In4Ga3As4Sb3 in Cm, neutral indium-site vacancy (next to 3 As and 1 Sb), 42-atom supercell, elemental reference states | SG4 (remark: doubtful: it includes the strain energy of another functional's geometry) | defect formation energy 1.28 eV
TaVCrC2 in R3m | PET-OMat-S (machine-learned potential) | cell volume per atom 10.8 Å³/atom
CdZn2Se3 in P31m, (10-10) surface, 18.4 Å film | PBEsol | theoretical E_g^dir 1.322 eV
LaY2Li2Ag in I4mm | r2SCAN | formation energy per atom -0.04 eV atom⁻¹
Ga3AlP2Sb2 in C2, neutral gallium-on-antimony antisite, 32-site supercell | PBEsol | theoretical maximum bandgap in the neighbourhood of the Fermi energy 0.638 eV | theoretical energy of the lowest unoccupied state relative to the highest occupied state 0.000 eV
H3OBr, neutral O vacancy in a sheet, 35-atom cell | PBEsol (remark: doubtful) | VBM depth below vacuum 7.26 eV
half-Heusler TiPtGe, molybdenum dopant on a germanium site, 25% Mo-doped | PBEsol+SOC (remark: doubtful: the moment doesn't fit the electron count, so bands are partly filled on this k-mesh) | theoretical energy of the lowest unoccupied state relative to the highest occupied state 0.000 eV
KLiS, slab cut parallel to the (100) plane, approximately 13 Å thick, with Cs on the outermost K sites | HSE06 | theoretical E_g^dir 3.084 eV
K4Cu2SbBi in Amm2, selenium dopant on an antimony site, 1/4 substitution | DD-RSH-CAM (remark: doubtful: the k-mesh, or the interpolation on it, may be too coarse) | theoretical maximum bandgap in the neighbourhood of the Fermi energy 0.593 eV | net μ_spin per cell 1 μ_B | largest local magnetic moment (spin contribution) 0.054 μ_B
Sr5Ca3Si4 in Pm, neutral silicon-site vacancy (site 1 of 4), 24-atom supercell, elemental reference states | rev-vdW-DF2 (remark: doubtful: it includes the strain energy of another functional's geometry) | defect formation energy 2.49 eV
Mg4PdAl in I422, (100)-oriented surface, film thickness 16.8 Å | r2SCAN | theoretical band-gap energy 0.00 eV
purple plague (AuAl2) in Fm-3m, Ga substituting for Au, 7.69% Ga | PBEsol | density of electronic states g(E) within roughly 0.4 eV on either side of the Fermi level 0.268 states/eV per atom